Calculated properties

MgSiO3 (magnesium metasilicate) (Pbcn) by a search for surface states (r2SCAN) -> calculated part of the gap that surface states fill 0.60 eV, calculated reach of filled surface states into the gap 0.56 eV, calculated reach of empty surface states into the gap 0.04 eV
In6As2Se5S (Pmm2), face: (1 2 0) by a search for surface states (r2SCAN+rVV10) -> calculated part of the gap that surface states fill 0.46 eV, calculated reach of filled surface states into the gap 0.46 eV, calculated reach of empty surface states into the gap 0.00 eV
MgBe2Te3 (Cc) by a search for surface states (r2SCAN+rVV10) (remark: may differ on a face or cut of like energy) -> calculated part of the gap that surface states fill 0.20 eV, calculated reach of filled surface states into the gap 0.00 eV, calculated reach of empty surface states into the gap 0.20 eV
Sn(SO4)2 (P21/c) by a search for surface states (r2SCAN) (remark: may differ on a face or cut of like energy) -> calculated part of the gap that surface states fill 2.11 eV, calculated reach of filled surface states into the gap 1.52 eV, calculated reach of empty surface states into the gap 0.58 eV
InAlP2 (Pmn21), face: (1 1 0) by a search for surface states (r2SCAN) -> calculated part of the gap that surface states fill 0.18 eV, calculated reach of filled surface states into the gap 0.00 eV, calculated reach of empty surface states into the gap 0.18 eV
MgCdZn2Be4Te8 (P-4) by a search for surface states (r2SCAN) (remark: may differ on a face or cut of like energy) -> calculated part of the gap that surface states fill 0.11 eV, calculated reach of filled surface states into the gap 0.00 eV, calculated reach of empty surface states into the gap 0.11 eV
LuAuO2 (R-3m) by a search for surface states (r2SCAN) -> calculated part of the gap that surface states fill 0.03 eV, calculated reach of filled surface states into the gap 0.03 eV, calculated reach of empty surface states into the gap 0.00 eV
Nd2Ge3O9 (P-1) by a search for surface states (r2SCAN) (remark: may differ on a face or cut of like energy; 4f levels left out) -> calculated part of the gap that surface states fill 0.43 eV, calculated reach of filled surface states into the gap 0.43 eV, calculated reach of empty surface states into the gap 0.00 eV
TlGaTe2 (thallium gallium telluride) (C2), face: (0 0 1), atoms: as cut by a search for surface states (r2SCAN) -> calculated part of the gap that surface states fill 0.00 eV, calculated reach of filled surface states into the gap 0.00 eV, calculated reach of empty surface states into the gap 0.00 eV
scheelite-type yttrium arsenate (I41/a), face: (0 0 1), atoms: as cut by a search for surface states (r2SCAN) -> calculated part of the gap that surface states fill 0.28 eV, calculated reach of filled surface states into the gap 0.24 eV, calculated reach of empty surface states into the gap 0.04 eV